Computed values

Within harmonic transition-state theory on rev-vdW-DF2, the reaction MoOBr4* → MoOBr3* + Br* on Si-terminated tetragonal MoSi2(112) (remark: this method missed its lab check on barriers; further bonds break past the saddle) is found to have a common logarithm of the rate constant of the back reaction in s⁻¹ per site, at 300 °C and unit coverages of -1.1 and a log10 of the reactive uptake coefficient per gas-surface collision at T = 300 °C of 0.0.
Within harmonic transition-state theory on rev-vdW-DF2, the Mo(110) surface reaction step MoCl5(s) + AlH3(s) → AlH3Cl(s) + MoCl4(s), with (s) denoting an adsorbed surface species (remark: this method missed its lab check on barriers; a bond is so stretched that an adsorbate may be little more than its pieces; only an estimate, as no saddle converged) is found to have a common logarithm of the rate constant of the back reaction in s⁻¹ per site, at 300 °C and unit coverages of 0.8.
the CHCHCHCHC* → CHCHCHC* + CH* step on ruthenium/silicon-terminated CsCl-type RuSi(110) was studied in harmonic transition-state theory on optB88-vdW//rev-vdW-DF2 (remark: the same calculation in rev-vdW-DF2 missed its lab check on barriers; a lower minimum than the products' lies just after the saddle), where its common logarithm of the rate constant of the back reaction in s⁻¹ per site, at 300 °C and unit coverages equals 9.2.
Within harmonic transition-state theory on optB88-vdW//rev-vdW-DF2, the reaction AlH(CH3)2* + TaCl5* → AlH(CH3)2Cl* + TaCl4* on Al-terminated Al3Ta(110) (remark: the same calculation in rev-vdW-DF2 missed its lab check on barriers; the program warned about an electronic state) is found to have a common logarithm of the rate constant of the back reaction in s⁻¹ per site, at 300 °C and unit coverages of -1.0.
Within harmonic transition-state theory on r²SCAN+rVV10//rev-vdW-DF2, the dissociation of adsorbed RuH(PF3) into adsorbed RuH and PF3 on the Al-terminated RuAl(100) surface (remark: the same calculation in rev-vdW-DF2 missed its lab check on barriers; an adsorbate has partly split) is found to have a common logarithm of the rate constant of the back reaction in s⁻¹ per site, at 300 °C and unit coverages of 1.9.
Within harmonic transition-state theory on rev-vdW-DF2, the reaction SiC* → C* + Si* on Si-terminated MnP-type RhSi(011) (axes b < a < c) (remark: this method missed its lab check on barriers) is found to have a common logarithm of the rate constant of the back reaction in s⁻¹ per site, at 300 °C and unit coverages of 10.0.
Within harmonic transition-state theory on rev-vdW-DF2, the NH2 + O → NH + OH reaction with all species adsorbed on Al/Co-terminated CoAl(110) (remark: this method missed its lab check on barriers) is found to have a common logarithm of the rate constant of the back reaction in s⁻¹ per site, at 300 °C and unit coverages of 6.6.
the reaction SiHC(CH3)(NCH3)2* → Me-amd* + SiH* on Ir(111) (Me-amd: N,N'-dimethylacetamidinate) was studied in harmonic transition-state theory on RPBE//rev-vdW-DF2 (remark: no saddle, as the path falls straight to the products; a reactant or product has no intact minimum), where its common logarithm of the rate constant of the back reaction in s⁻¹ per site, at 300 °C and unit coverages equals -7.0.